In2SSeTe (space group P21/m, monoclinic)
functional: r2SCAN+D3(BJ)
mean distance from the In site to its first shell of neighbours: 2.810 Å